Computed values

| Formula | Space group | Case | Theory | Remark | Result |
|---|---|---|---|---|---|
| c-BN | - | native N interstitial (N_i), charge +1, spin 1, about D2d symmetry, nucleus: N with 1 N at 1.24 Å and 2 B at 1.49 Å, part of the defect and with the most spin, mean of 2 alike | DD-PBE0 on HSE06 geometries | - | isotropic hyperfine parameter A_iso of ¹⁴N 12.3 MHz; ¹⁴N anisotropic hyperfine constant b (A∥ = a + 2b) 18.6 MHz; ¹⁴N nuclear quadrupole coupling constant -1.51 MHz; net spin within the atom's Voronoi cell 0.733 electrons |
| wurtzite GaN | P63mc | Cu on Ga's site, charge +1, spin 3/2, about C3v symmetry, nucleus: N with 1 Cu at 1.96 Å and 3 Ga at 1.97 to 1.98 Å, 1.96 Å from the atom with the most spin, mean of 3 alike | r2SCAN on HSE06 geometries | in a test radical the isotropic part was over 25% off the all-electron value | isotropic hyperfine parameter A_iso of ¹⁴N 11.3 MHz; ¹⁴N anisotropic hyperfine constant b (A∥ = a + 2b) 4.22 MHz |
| β-Si3N4 | - | vacant N site paired with a C atom occupying a N lattice site (Va_N–C_N), charge +1, spin 1/2, on the N site with 3 Si at a mean 1.74 Å and the N site with 3 Si at a mean 1.74 Å, about C1 symmetry, nucleus: N with 3 Si at 1.73 to 1.74 Å, 2.89 Å from the atom with the most spin | HSE06 | this charge is never the stable one | isotropic hyperfine parameter A_iso of ¹⁴N 4.34 MHz; ¹⁴N anisotropic hyperfine constant b (A∥ = a + 2b) 1.14 MHz; ¹⁴N nuclear quadrupole coupling constant -2.29 MHz; η 0.12; net spin within the atom's Voronoi cell 0.020 electrons; s contribution to the site's PAW-sphere spin magnetisation 0.002 electrons |
| wurtzite AlN | - | native N interstitial (N_i), charge -2, spin 1/2, about Cs symmetry, nucleus: N with 3 Al at 1.77 to 1.92 Å, part of the defect, 2.08 Å from the atom with the most spin | r2SCAN on HSE06 geometries | this charge is never the stable one; in a test radical the isotropic part was over 25% off the all-electron value | isotropic hyperfine parameter A_iso of ¹⁴N 46.2 MHz; ¹⁴N anisotropic hyperfine constant b (A∥ = a + 2b) 19.3 MHz |
| sinoite (Si2N2O) | - | Zn atom occupying a Si lattice site (Zn_Si), charge -1, spin 1/2, about C1 symmetry, nucleus: N with 3 Si at 1.72 to 1.73 Å, 2.72 Å from the atom with the most spin | DD-PBE0 on HSE06 geometries | - | isotropic hyperfine parameter A_iso of ¹⁴N 2.57 MHz; ¹⁴N anisotropic hyperfine constant b (A∥ = a + 2b) 2.43 MHz; ¹⁴N nuclear quadrupole coupling constant -1.96 MHz; net spin within the atom's Voronoi cell 0.040 electrons |